Computed values

We ran r²SCAN's bands fitted to HSE06's (with spin-orbit coupling) on ordered ZnTe₀.₈S₀.₂ (Imm2) and found that its bandgap of the input band structure (HSE06 with SOC) is 1.81 eV.
When La2PdSe3 (Pnma) is calculated with r²SCAN's bands fitted to HSE06's (with spin-orbit coupling), the bandgap of the input band structure (HSE06 with SOC) is 0.74 eV.
We ran r²SCAN's bands fitted to HSE06's (with spin-orbit coupling) on HgZn₂Se₃ (Cc) and found that its bandgap of the input band structure (HSE06 with SOC) is 1.32 eV.
We ran r²SCAN's bands fitted to HSE06's (with spin-orbit coupling) on AgCd₂AlS₄ (Pmn2₁) (temperature: 600, bands: hse06, carriers: electrons, doping: 19) and found that its bandgap of the input band structure (HSE06 with SOC) is 2.62 eV.
When BiRuTe (P2₁/c) is calculated with r²SCAN's bands fitted to HSE06's (with spin-orbit coupling), the bandgap of the input band structure (HSE06 with SOC) is 0.77 eV.
When ZnBeSe2 (I-42d) is calculated with r²SCAN's bands fitted to HSE06's (with spin-orbit coupling), the bandgap of the input band structure (HSE06 with SOC) is 3.44 eV.
We ran r²SCAN's bands fitted to HSE06's (with spin-orbit coupling) on Sr₄ZrN₄ (P1̄) and found that its bandgap of the input band structure (HSE06 with SOC) is 1.79 eV.
We ran r²SCAN's bands fitted to HSE06's (with spin-orbit coupling) on Tl₂GeSe₃ (P1̄) and found that its bandgap of the input band structure (HSE06 with SOC) is 1.54 eV.
When Li2Sn2Se3 (C2/m) is calculated with r²SCAN's bands fitted to HSE06's (with spin-orbit coupling), the bandgap of the input band structure (HSE06 with SOC) is 0.41 eV.
When Rb₂W₂O₇ (P2₁/c) is calculated with r²SCAN's bands fitted to HSE06's (with spin-orbit coupling), the bandgap of the input band structure (HSE06 with SOC) is 3.81 eV.
We ran r²SCAN's bands fitted to HSE06's (with spin-orbit coupling) on NaLuTe₂ (R3̄m) and found that its bandgap of the input band structure (HSE06 with SOC) is 1.53 eV.
When ordered Mg₀.₅Hg₀.₅Se₀.₅S₀.₅ (P3m1) is calculated with r²SCAN's bands fitted to HSE06's (with spin-orbit coupling), the bandgap of the input band structure (HSE06 with SOC) is 1.48 eV.
We ran r²SCAN's bands fitted to HSE06's (with spin-orbit coupling) on 2H-CuScO₂ (P6₃/mmc) (temperature: 300, bands: hse06, carriers: holes, doping: 19) and found that its bandgap of the input band structure (HSE06 with SOC) is 3.66 eV.
We ran r²SCAN's bands fitted to HSE06's (with spin-orbit coupling) on ordered CdTe₀.₇₅Se₀.₂₅ (Pmm2) and found that its bandgap of the input band structure (HSE06 with SOC) is 1.16 eV.
We ran r²SCAN's bands fitted to HSE06's (with spin-orbit coupling) on ScInS3 (Cmc21) and found that its bandgap of the input band structure (HSE06 with SOC) is 2.67 eV.
We ran r²SCAN's bands fitted to HSE06's (with spin-orbit coupling) on TeSe2 (C2) and found that its bandgap of the input band structure (HSE06 with SOC) is 1.05 eV.
When CdBe₂Se₃ (Fdd2) is calculated with r²SCAN's bands fitted to HSE06's (with spin-orbit coupling), the bandgap of the input band structure (HSE06 with SOC) is 3.27 eV.
When ordered Mg₀.₇₅Cd₀.₂₅Se (P4̄3m) is calculated with r²SCAN's bands fitted to HSE06's (with spin-orbit coupling), the bandgap of the input band structure (HSE06 with SOC) is 2.90 eV.
When wurtzite-stannite Cu₂CdGeS₄ is calculated with r²SCAN's bands fitted to HSE06's (with spin-orbit coupling), the bandgap of the input band structure (HSE06 with SOC) is 1.71 eV.
When SrSn₃Te₄ (R3̄m) (temperature: 600, bands: hse06, carriers: holes, doping: 19) is calculated with r²SCAN's bands fitted to HSE06's (with spin-orbit coupling), the bandgap of the input band structure (HSE06 with SOC) is 0.56 eV.
We ran r²SCAN's bands fitted to HSE06's (with spin-orbit coupling) on CuBeGaSe₃ (C222₁) (temperature: 600, bands: hse06, carriers: electrons, doping: 19) and found that its bandgap of the input band structure (HSE06 with SOC) is 2.09 eV.
When Rb₂Sn₂O₃ (R3̄m) is calculated with r²SCAN's bands fitted to HSE06's (with spin-orbit coupling), the bandgap of the input band structure (HSE06 with SOC) is 1.55 eV.
We ran r²SCAN's bands fitted to HSE06's (with spin-orbit coupling) on ordered MgSnAs₁.₅P₀.₅ (C2) (temperature: 900, bands: hse06, carriers: electrons, doping: 19) and found that its bandgap of the input band structure (HSE06 with SOC) is 1.42 eV.
When Bi₂OSe₂ (P4/nmm) is calculated with r²SCAN's bands fitted to HSE06's (with spin-orbit coupling), the bandgap of the input band structure (HSE06 with SOC) is 0.36 eV.
We ran r²SCAN's bands fitted to HSE06's (with spin-orbit coupling) on CaGeSe₂ (Pm) and found that its bandgap of the input band structure (HSE06 with SOC) is 1.05 eV.
When BiTaO4 (Pnna) (temperature: 600, bands: hse06, carriers: electrons, doping: 19) is calculated with r²SCAN's bands fitted to HSE06's (with spin-orbit coupling), the bandgap of the input band structure (HSE06 with SOC) is 4.25 eV.
When Hf₂N₂S (Immm) is calculated with r²SCAN's bands fitted to HSE06's (with spin-orbit coupling), the bandgap of the input band structure (HSE06 with SOC) is 3.14 eV.
We ran r²SCAN's bands fitted to HSE06's (with spin-orbit coupling) on ordered AgIn₀.₅Ga₀.₅Te₂ (I4̄) and found that its bandgap of the input band structure (HSE06 with SOC) is 0.88 eV.
We ran r²SCAN's bands fitted to HSE06's (with spin-orbit coupling) on Tl₂Cu₂SnTe₄ (Fmm2) and found that its bandgap of the input band structure (HSE06 with SOC) is 0.58 eV.
When Mg₂ZnTe₃ (Cc) is calculated with r²SCAN's bands fitted to HSE06's (with spin-orbit coupling), the bandgap of the input band structure (HSE06 with SOC) is 2.64 eV.
We ran r²SCAN's bands fitted to HSE06's (with spin-orbit coupling) on Hg2BeTe3 (Cmc21) and found that its bandgap of the input band structure (HSE06 with SOC) is 0.87 eV.
We ran r²SCAN's bands fitted to HSE06's (with spin-orbit coupling) on BaGe₂ (Pnma) and found that its bandgap of the input band structure (HSE06 with SOC) is 0.93 eV.